First-principles data

freestanding (101)-oriented tetragonal Hf<sub>0.5</sub>Zr<sub>0.5</sub>O<sub>2</sub> (P42/nmc) thin film with a thickness of 6 cation layers, indexed on a 3.6 × 3.6 × 5.2 Å cell, Hf and Zr in alternate planes, bare, doped with 1 Ge for Hf per 45 Å² cell, dopants in the outermost cation layer
functional: r²SCAN on r²SCAN+rVV10 geometries
remark: the same calculation in r2SCAN+rVV10 missed its lab check
segregation energy from the film's middle (negative if favorable): 0.041 eV per Ge

isolated slab with 6 metal-atom layers built from bulk ferroelectric Pca21 ZrO<sub>2</sub> in the (100) orientation, polar axis c, 1×2 cell, bare, doped with 1 Ge for Zr per 51 Å² cell, dopants in the second cation layer
functional: r²SCAN+rVV10
remark: this method missed its lab check; includes the doped film's leaving its phase; includes the doped film's leaving its phase with the dopants in the middle
segregation energy from the film's middle (negative if favorable): -0.015 eV per Ge